Simulation summary

With HSE06 ΔSCF on r2SCAN+rVV10 geometries, we obtain for a Cl atom (bonded to Mo, and to In of the surface) of intact adsorbed MoO2Cl2 on bare bixbyite In2O3(111) (coverage 0.56 per nm²) (remark: not checked against measurements; at best metastable, as a reacted form is lower) an EB(Cl 2p3/2) − EB(Cl 2p3/2, Cl bonded to Mo in MoO2Cl2 gas) of -1.99 eV.